First-principles data

rVV10 gives Hf3SnS8 [P-3m1] a calculated band gap of 0.0 eV.
GGA-PBE gives TiHfS₄ [Pc, monoclinic] a volume of 19 Å³/atom.
LDA predicts that the (1 0 0) surface of Ga₂InSb₃ [I4̄m2, tetragonal] (6.6 Å film) (remark: doubtful) has a work function of 4.7 eV.
SevenNet-l3i5 (machine-learned potential) predicts that Cd substituting for Sn in A15 Nb3Sn [Pm-3n] (1 in 8) has a substitution energy of 1.2 eV.
PET-OMat-S (machine-learned potential) gives the (1 1 0) surface of carbon [Fd3̄m, cubic] (20.1 Å film, hydrogen-capped) a surface energy relative to the bulk and H2 molecules of -0.987 J/m².
PBE+D4 predicts that P substituting for Si (site 3 of 3) in BaSi2 [Pnma] (1 in 16) (remark: doubtful: it includes the strain energy of another functional's geometry) has a substitution energy of -0.3 eV.
GGA-PBE predicts that MnSTe [Pca21] has a density of states within about 0.4 eV of the Fermi level of 0.681 states/eV per atom, a spin polarisation near the Fermi level of -67.11 % and a largest spin moment on one atom of 1.459 μB.
PET-OMat-S+D3(BJ) (machine-learned potential) gives a neutral Sc-on-In antisite (site 2 of 2) in YSc5In2N8 [R3m] (48-atom cell, from the pure elements) a formation energy of -4.5 eV.
r2SCAN+D4 predicts that a sheet of GaInS₂ [P6₃mc, hexagonal] (1 layer) (remark: doubtful) has an ionization energy of 6.8 eV.
Stillinger-Weber (force field) gives the (0 1 0) surface of Hg₃S₂Se [Cm, monoclinic] (19.0 Å film) a surface energy of 0.6 J/m2.
GGA-PBEsol gives the (112̄0) surface of TiHfN₂ [P6̄m2, hexagonal] (4.5 Å film) a calculated band gap of 0.0 eV.
GGA-PBEsol gives Ge(As) (site 1 of 3) in Al₃In₂As₅ [Imm2, orthorhombic] (20% Ge) a lattice constant a of 4.019 Å, a lattice constant b of 20.89 Å, a lattice constant c of 5.957 Å, a mean distance from the doped site to its 4 nearest neighbours of 2.587 Å and a change in volume per atom of 0.637 %.
LDA gives ZrHfS₄ [C2/m, monoclinic] a calculated smallest direct gap of 0.786 eV.
GGA-PBEsol predicts that the (0 1 0) surface of Si₂GeN₄ [P2₁/m, monoclinic] (5.9 Å film) has a calculated smallest direct gap of 1.680 eV.
GGA-PBE predicts that the (112̄0) surface of GeSi₃ [R3m, rhombohedral] (5.8 Å film, hydrogen-capped) has an ionization energy of 4.8 eV.
r2SCAN+rVV10 gives HfGeSi₄N₈ [R3m, rhombohedral] a formation energy of -1.0 eV/atom.
GGA-PBEsol predicts that HfIn₂SiO₇ [Cm, monoclinic] (remark: doubtful) has a hole mass (harmonic mean over directions) of 2.713 m_e.
PBE+D3(BJ) predicts that Bi(Te) in CdI2-type iridium ditelluride (1 in 18) has a lattice constant a of 3.910 Å, a lattice constant c of 5.398 Å, a mean distance from the doped site to its 3 nearest neighbours of 2.742 Å and a change in volume per atom of 0.359 %.
GGA-PBE gives the (11-20) surface of Mg2CdZnO4 [P3m1] (6.7 Å film) an electron affinity of 4.0 eV.
GGA-PBE gives the (110) surface of LaAlGe [I41md] (6.2 Å film) a surface energy of 0.9 J/m2.
GGA-PBE gives neutral V(Si) (site 2 of 4) in Ge₂Si [P3m1, trigonal] (36-atom cell) a mean outward shift of the defect site's first shell of neighbours of -0.273 Å and a largest shift of a host atom of 0.450 Å.
r²SCAN predicts that NbW2Mo3C6 [P3m1] has a lattice constant a of 2.935 Å and a lattice constant c of 17.04 Å.
GGA-PBEsol predicts that the (0 1 0) surface of AlGaAs₂ [Cm, monoclinic] (10.1 Å film) has an electron affinity of 4.5 eV.
GGA-PBEsol gives the (112̄0) surface of Ti₂ZrC [P6₃/mmc, hexagonal] (4.5 Å film) a work function of 3.4 eV.
PBE+rVV10L gives neutral V(Al) in AlCuAg [P3m1, trigonal] (27-atom cell, from the pure elements) (remark: doubtful: it includes the strain energy of another functional's geometry) a formation energy of 1.0 eV.
GGA-PBEsol predicts that MoAlNb [P3m1, trigonal] has a volume of 16 Å³/atom.
PET-OMat-S (machine-learned potential) predicts that SnGe [R-3m] has a formation energy of 0.1 eV/atom.
PET-OMat-S (machine-learned potential) predicts that Sn₃TiS₄Se₄ [R3m, rhombohedral] has a formation energy of -0.5 eV/atom.
GGA-PBE gives the (1 1 0) surface of Pb₂SSe [P4/mmm, tetragonal] (9.2 Å film) an electron affinity of 3.7 eV.
r²SCAN gives ZnCdSeTe [R3m, rhombohedral] a volume of 29 Å³/atom.
r2SCAN+D3(BJ) gives neutral Se(S) (site 2 of 3) in W₂S₃Se [P3̄m1, trigonal] (36-atom cell) a mean outward shift of the defect site's first shell of neighbours of 0.038 Å and a largest shift of a host atom of 0.044 Å.
AM05 gives Sn₃VO₈ [Immm, orthorhombic] a volume of 12 Å³/atom.